Computed values

formula & space group & functional & average volume per atom [Å3/atom] \\
\hline
Cu1 Pd2 & P63/mmc & r2SCAN-L & 14 \\
Al1 Ga4 In2 P7 & Imm2 & PET-MAD-S 1.6 (machine-learned potential) & 22 \\